DFT results

r2SCAN+rVV10 run on tungsten diboride (0001) (P63/mmc) covered by magnesium diboride (0001) (P6/mmm) finished: ideal work of separation (W_sep) = 8.44 J/m^2, shortest film–substrate distance = 2.38 Å, work function of the film minus that of the substrate = 1.13 eV
r2SCAN run on Zr9O10 (Amm2) finished: E_hull (compound itself excluded from the hull) = 39 meV per atom
r2SCAN+rVV10 with HSE06 band edges run on praseodymium oxyiodide (001) (P4/nmm) with a lanthanum oxychloride (001) (P4/nmm) overlayer (remark: 4f levels left out) finished: valence band step from the substrate to the film = -0.815 eV, conduction band step from the substrate to the film = 0.467 eV
r2SCAN+rVV10 run on hexaindium heptasulfide (001) (P21/m) covered by AgScSe2(10-12) (P-3m1) finished: ideal work of separation (W_sep) = 0.821 J/m^2, shortest film–substrate distance = 2.71 Å, interfacial dipole energy = 0.172 eV
r2SCAN run on MgHf2Os (Fm-3m) finished: ΔEf = -0.28 eV/atom
r2SCAN+rVV10 run on gallium nitride (10-10) (P63mc) covered by platinum silicide (100) (Pnma) (remark: this method failed a lab check: work of separation) finished: ideal work of separation (W_sep) = 2.23 J/m^2
HSE06 + spin-orbit coupling run on Hg0.0625Cd0.9375S0.25Se0.75/magnesium selenide interface grown on ZnTe(001) finished: conduction band step from the first layer to the second layer = 1.35 eV, valence band step from the second layer to the first layer = 0.667 eV, computed Eg(first layer) = 1.37 eV, computed Eg(second layer) = 3.39 eV
r2SCAN+rVV10 run on lanthanum phosphide (100) (Fm-3m) covered by antimony telluride (0001) (R-3m) finished: ideal work of separation (W_sep) = 0.493 J/m^2, shortest film–substrate distance = 3.32 Å, interfacial dipole energy = 0.465 eV